zinc-blende Ge$_{0.5}$Si$_{0.5}$ in F$\bar{4}$3m, rhodium incorporated on the germanium sublattice (Rh$_\text{Ge}$), ordered model, charge q = 0, spin moment 1 μ$_B$ | hybrid DFT (HSE06) (remark: rough, as its electronic state depends on the k-points) | Rh–Si distance to the 3 nearest Si neighbors 2.31 Å | Rh–Si bond-stretching force constant (3 nearest Si neighbours) 8.4 eV/Å² | Rh–Si distance (4th nearest Si atom) 2.32 Å | bond-stretching force constant k between Rh and its 4th closest Si atom 9.1 eV/Å²